orthorhombic silver trifluoride in Pnma by r2SCAN shifted to the HSE06 gap => static index of refraction (electronic only) 3.09, electronic dielectric constant 9.52, real part of the complex refractive index at 589 nm 4.92, Δn (long-wavelength limit) 0.074, Δn(589 nm) 0.156, absorption threshold for vertical transitions at α = 1 μm⁻¹ 2.35 eV
rhombohedral NpTlLi$_2$O$_6$ in R3 by r2SCAN shifted to the HSE06 gap + spin-orbit coupling => static index of refraction (electronic only) 2.29, electronic dielectric constant 5.25, real part of the complex refractive index at 589 nm 2.47, Δn (long-wavelength limit) 0.000, Δn(589 nm) 0.027, absorption threshold for vertical transitions at α = 1 μm⁻¹ 2.40 eV
cubic Rb$_3$SbSe$_4$ in I-43m by r2SCAN+rVV10 shifted to the HSE06 gap => static index of refraction (electronic only) 2.14, electronic dielectric constant 4.56, real part of the complex refractive index at 589 nm 2.30, absorption threshold for vertical transitions at α = 1 μm⁻¹ 2.85 eV, theoretical absorption threshold measured from the band-gap energy 0.28 eV, absorption threshold for vertical transitions at α = 10 μm⁻¹ 3.06 eV
Na2YNpTe4 in P2/m by r2SCAN+rVV10 shifted to the HSE06 gap => static index of refraction (electronic only) 2.62, electronic dielectric constant 6.87, real part of the complex refractive index at 589 nm 3.11, Δn (long-wavelength limit) 0.280, Δn(589 nm) 0.739, absorption threshold for vertical transitions at α = 1 μm⁻¹ 1.83 eV
rhombohedral Y$_2$CSe in R3m by r2SCAN shifted to the HSE06 gap => static index of refraction (electronic only) 3.27, electronic dielectric constant 10.7, real part of the complex refractive index at 589 nm 3.30, Δn (long-wavelength limit) 0.070, Δn(589 nm) 0.529, absorption threshold for vertical transitions at α = 1 μm⁻¹ 1.09 eV
Ba2SiS4 in Pnma by r2SCAN+rVV10 shifted to the HSE06 gap => static index of refraction (electronic only) 2.21, electronic dielectric constant 4.89, real part of the complex refractive index at 589 nm 2.29, Δn (long-wavelength limit) 0.045, Δn(589 nm) 0.048, ν$_d$ 21
KNiPO4 in R-3 by r2SCAN+U shifted to the HSE06 gap => static index of refraction (electronic only) 1.62, electronic dielectric constant 2.64, real part of the complex refractive index at 589 nm 1.64, Δn (long-wavelength limit) 0.004, Δn(589 nm) 0.005, ν$_d$ 58
hexagonal SrKBO$_3$ in P6$_3$/mmc by r2SCAN shifted to the HSE06 gap => static index of refraction (electronic only) 1.62, electronic dielectric constant 2.61, real part of the complex refractive index at 589 nm 1.63, Δn (long-wavelength limit) 0.015, Δn(589 nm) 0.015, ν$_d$ 60
triclinic C$_{13}$H$_{11}$N$_3$O in P-1 by r2SCAN+rVV10 shifted to the HSE06 gap => static index of refraction (electronic only) 1.81, electronic dielectric constant 3.29, real part of the complex refractive index at 589 nm 1.88, Δn (long-wavelength limit) 0.308, Δn(589 nm) 0.366, ν$_d$ 16
orthorhombic potassium lead tribromide in Cmcm by r2SCAN+rVV10 shifted to the HSE06 gap => static index of refraction (electronic only) 2.02, electronic dielectric constant 4.07, real part of the complex refractive index at 589 nm 2.10, Δn (long-wavelength limit) 0.019, Δn(589 nm) 0.032, ν$_d$ 16
rhombohedral IrBiCa$_2$O$_6$ in R-3 by r2SCAN shifted to the HSE06 gap => static index of refraction (electronic only) 3.40, electronic dielectric constant 11.6, real part of the complex refractive index at 589 nm 2.12, Δn (long-wavelength limit) 0.359, Δn(589 nm) 0.030, absorption threshold for vertical transitions at α = 1 μm⁻¹ 1.33 eV
trigonal Ga$_2$AgRbCl$_8$ in P-3 by r2SCAN+rVV10 shifted to the HSE06 gap => static index of refraction (electronic only) 1.74, electronic dielectric constant 3.02, real part of the complex refractive index at 589 nm 1.76, Δn (long-wavelength limit) 0.006, Δn(589 nm) 0.007, ν$_d$ 41
tetragonal Sr$_2$Cs$_3$Br$_7$ in I4/mmm by r2SCAN+rVV10 shifted to the HSE06 gap => static index of refraction (electronic only) 1.66, electronic dielectric constant 2.75, real part of the complex refractive index at 589 nm 1.69, Δn (long-wavelength limit) 0.007, Δn(589 nm) 0.007, ν$_d$ 36
cubic CrKFr$_2$Cl$_6$ in Fm-3m by r2SCAN+U+rVV10 shifted to the HSE06 gap => static index of refraction (electronic only) 1.74, electronic dielectric constant 3.03, real part of the complex refractive index at 589 nm 1.77, ν$_d$ 33, absorption threshold for vertical transitions at α = 1 μm⁻¹ 4.45 eV, theoretical absorption threshold measured from the band-gap energy 0.29 eV
monoclinic DySmNBrCl$_2$ in C2/m by r2SCAN+rVV10 shifted to the HSE06 gap => static index of refraction (electronic only) 2.05, electronic dielectric constant 4.19, real part of the complex refractive index at 589 nm 2.11, Δn (long-wavelength limit) 0.069, Δn(589 nm) 0.081, ν$_d$ 25
cubic TiAg$_3$TlSe$_4$ in P-43m by r2SCAN+rVV10 shifted to the HSE06 gap => static index of refraction (electronic only) 2.56, electronic dielectric constant 6.57, real part of the complex refractive index at 589 nm 2.84, absorption threshold for vertical transitions at α = 1 μm⁻¹ 2.73 eV, theoretical absorption threshold measured from the band-gap energy 0.56 eV, absorption threshold for vertical transitions at α = 10 μm⁻¹ 2.89 eV